{"formula": "rutile GeO2", "sg": "P42/mnm", "case": "Hf on Ge's site", "xc": "DD-RSH-CAM", "remark": "this charge state isn't settled", "d_NN(Hf–O) at q = +2 [Å]": 1.92, "off-center distance of the Hf dopant, charge state +2 [Å]": 0.50}